Calculated properties

Formula & Symmetry & System & Method & Remark & Result \\
\hline
Cu & Fm-3m & (111) cleavage with Rh replacing Cu atoms at the fracture plane, 4.52 Rh per nm² or 1 per 4 primitive cells of the plane, neutral cell, cut between atomic planes 2.06 Å apart & DFT-r2SCAN & not checked against measurements & relaxed work of separation (both faces together) 3.26 J/m² \\
Ir & Fm-3m & cleavage on the (310) plane, cut between atomic planes 0.61 Å apart & r²SCAN+rVV10 on r²SCAN geometries & not checked against measurements & relaxed work of separation (both faces together, in the 1×1 cell) 7.57 J/m²; rigid work of separation (both faces together, unrelaxed) 8.04 J/m²; peak traction (in rigid separation, estimated at r2SCAN's peak opening) 46.0 GPa \\
WSi2 & I4/mmm & cleavage along the (001) plane, C11b structure, cut between atomic planes 1.32 Å apart, with Si outermost on both sides & PBEsol on rescaled r²SCAN geometries & not checked against measurements & relaxed work of separation (both faces together, in the 1×1 cell) 5.64 J/m²; rigid work of separation (both faces together, unrelaxed) 5.70 J/m²; peak traction (in rigid separation, estimated at r2SCAN's peak opening) 38.0 GPa \\
Co & Fm-3m & cleavage along the (100) plane, cut between atomic planes 1.73 Å apart & r²SCAN on rescaled PBEsol geometries & not checked against measurements & relaxed work of separation (both faces together, in the 1×1 cell) 4.94 J/m²; rigid work of separation (both faces together, unrelaxed) 4.98 J/m²; peak traction (in rigid separation, estimated at PBEsol's peak opening) 34.4 GPa \\
Al & Fm-3m & cleavage along the (100) plane, cut between atomic planes 1.99 Å apart & RPBE on rescaled r²SCAN geometries & not checked against measurements & relaxed work of separation (both faces together, in the 1×1 cell) 1.728 J/m²; rigid work of separation (both faces together, unrelaxed) 1.729 J/m²; peak traction (in rigid separation, estimated at r2SCAN's peak opening) 12.3 GPa \\